DFT results

| compound | system | theory | remark | result |
|---|---|---|---|---|
| clean Pt(111) surface | reaction [C6H15O3Si]* + Ru(tmm)(CO)3 → [C6H15O3Si]Ru(tmm)(CO)2* + CO (Ru(tmm)(CO)3 = tricarbonyl(trimethylenemethane)ruthenium) at a full inhibitor layer of trimethoxy(propyl)silane (bound by Si(nPr)(OMe)3 → SiC6H15O3* + ½ H2; 1.8 per nm²), cell footprint 1.67 nm² | optB88-vdW//r2SCAN+rVV10 | not checked against measurements; an unconfirmed saddle | apparent barrier (transition state vs. separated reactants) 1.07 eV; activation energy from the adsorbed state 1.78 eV |
| TiO2 (structure type: anatase) | pseudomorphic (001) layer, biaxial strain ε∥ = 0%, I41/amd, indexed on the ideal anatase cell with b ≥ a | DFT-LDA | not checked against measurements | unit-cell dimension a 3.742 Å; cell parameter along the b axis 3.742 Å; lattice parameter c 9.461 Å; cell volume per formula unit 33.13 Å3 |
| wurtzite-phase Al0.67Sc0.33N(0001) layer between two platinum (111) contacts held at the same potential | 8 cation planes thick, ordered alloy with zigzag chains of the rarer cation, fcc Pt strained to fit the film, abrupt single-domain model, with Si in place of all the outermost cations at its top interface, polarized away from the top interface | TASK on r2SCAN+rVV10 geometries | not checked against measurements | ΔΦBn (top interface, vs. stoichiometric interface) -0.12 eV |
| clean Ru(0001) surface | reaction [C2H3O2]* + AlMe3 → Me* + [C2H3O2]AlMe2* (AlMe3 = trimethylaluminium) at a full inhibitor layer of acetic acid (bound by AcOH → C2H3O2* + ½ H2; 7.6 per nm²), less one molecule per cell,, lateral cell area 1.57 nm², under 10 Pa of gas | transition-state theory on optB88-vdW//r2SCAN+rVV10 | not checked against measurements; a higher saddle may lie on the way; an unconfirmed saddle; with estimated vibrations | log k (base 10, k in s⁻¹) for the surface reaction from the adsorbed state at 250 °C 4.4 |
| isolated neutral Ca–I atom pair | most stable electronic state found within the spin-unrestricted approach | scalar-relativistic Hartree-Fock | unlike r2SCAN's | Nα − Nβ at R = 1.3 Å 3 |
| the gas-phase dissociation RuMeF2 → RuF2 + CH3 | - | PBE0-D3(BJ)//ωB97X-D3(BJ) | not checked against measurements | ΔE_diss(0 K) 2.01 eV |
| aluminum replacing hafnium paired with a vacancy of oxygen at the 180-degree domain wall on (010) in polar orthorhombic (Pca21) Hf0.5Zr0.5O2 | with tetragonal displacements inverted across the wall and no slip of the polar layers, giving local Pbca order, alternating cation planes normal to c, defect associate of charge +1 occupying (0, 0, 0) and (-0.25, -0.25, 0.25) in reduced coordinates of the nonpolar parent, 3-fold oxygen site, 53 Å² of wall per associate, wall motion taking oxygen across the cation plane | LDA on r2SCAN+rVV10 geometries | not checked against measurements; uncorrected for its images' field, which can attract the wall | energy barrier for the domain wall to step through the defect in the easier direction 0.463 eV; activation energy of the single wall step that crosses the defect, taken in the harder direction 0.478 eV; largest overall uphill energy for the domain wall to get past the defect, easier of the two directions 1.016 eV; overall DW propagation barrier across the defect site (harder direction) 1.049 eV |
| slab model of the tetragonal Hf0.5Zr0.5O2 (001) surface (P42/nmc, free-standing, 6 cation layers) | indices defined for lattice constants 3.6, 3.6, 5.2 Å, hafnium and zirconium occupying alternate planes, nothing adsorbed | r2SCAN on r2SCAN+rVV10 geometries | not checked against measurements | surface energy γ (mean of both faces) 1.43 J/m²; relative energy with the bulk monoclinic (P21/c) phase set to zero 494.1 meV per cation; bulk energy of the parent phase with respect to monoclinic P21/c bulk 113.7 meV per cation; absolute vacuum-level difference between the two surfaces 0.00 eV |
| gas-phase reaction W(NMe2)6 → W(NMe2)5 + NMe2 | - | a collision-limit estimate on PBE0-D3(BJ) | not checked against measurements | log10 of the upper limit to the high-pressure-limit rate constant (s⁻¹) at 200 °C -2.5; log10 of the upper limit to the high-pressure-limit rate constant (s⁻¹) at 300 °C 1.7; log10 of the upper limit to the high-pressure-limit rate constant (s⁻¹) at 400 °C 4.6 |
| a-InGaZnO4 obtained at a quenching rate of 270 K ps⁻¹ | Zn atom (bonded to 4 O; 3.96 Å from the defect) at an O vacancy holding two H (charge +2; as one H on metal and a hydroxyl; the missing O was bonded to 1 In, 1 Ga and 2 Zn; nearest metals Ga at 1.8 Å, In at 2.1 Å, Zn at 2.4 Å, Zn at 2.5 Å and In at 3.5 Å) | r2SCAN meta-GGA | not checked against measurements; a learned potential made the glass; without the cell's charged background, about 0.2 eV higher per unit of positive charge; with the core hole its sign may differ | Zn 1s binding energy shift without final-state effects, relative to the Zn average in the defect-free film 0.26 eV; initial-state ΔBE(Zn 1s) vs. the same atom without the defect 0.24 eV |
| substitutional N_O defect at the (010) 180° domain wall of Pca2_1 HfO2 | defect of charge -1 at the 3-coordinated O site (0.25, 0.75, 0.25) in paraelectric parent coordinates, one per 106 Å² of wall, tetragonal pattern unreversed, polar layers unshifted, oxygen staying within its cation tetrahedron as the wall advances | r2SCAN on r2SCAN+rVV10 geometries | not checked against measurements | pristine-wall migration barrier for the same area of wall 0.560 eV |
| 4H-carborundum | Pb_C, 4H phase, 1×10^20 cm^-3 neutral defects on hexagonal C sites, average over crystal directions | HSE06 (partly with r2SCAN force constants) + T-matrix and Boltzmann transport | the same calculation in r2SCAN missed its lab check; from a small supercell, whose images affect the defect strongly | reduction in lattice thermal conductivity at 300 K 73 %; 300 K thermal resistivity rise due to defects 5.8 m K/kW |
| gas-phase ion-pair formation e⁻ + InMe2(OH) → InMe(OH)⁺ + CH3⁻ + e⁻ | - | r2SCAN-D4//ωB97X-D3(BJ) | not checked against measurements | 0 K thermochemical limit for the reaction 9.22 eV |
| O vacancy close to the Si(001)/Si4O5N2 interface | 4.7 Å into the amorphous Si4O5N2 from interface 1, total charge 0, reaction: among the atoms of Si-Si + H2O, a step that breaks O-H and forms Si-H | HISS | one path at one site in one model; a more direct path may be much lower; may include a change elsewhere in the stack; not checked against measurements | apparent activation energy relative to the separated neutral site and gas-phase H2O 0.20 eV |
| isolated Nb atom on a suspended pristine 1T-TiS2 monolayer | - | HSE06+rVV10 on r2SCAN+rVV10 geometries | the same calculation in r2SCAN+rVV10 missed its lab check; a lower state that displaces an atom of the sheet isn't counted | depth of the deepest binding site below the free-atom energy (positive if bound) 5.94 eV |
| CH3C(CH2)OH adsorbed on Al-terminated RuAl(100) | - | rev-vdW-DF2 | - | change in zero-point vibrational energy (ZPVE) upon adsorption -0.03 eV; net adsorbate charge (Bader partitioning of the electron density) -1.60 e; ΔΦ_ads at an area of 1.07 nm² per adsorbate 0.06 eV; largest harmonic frequency of the adsorbed species 3519 cm-1 |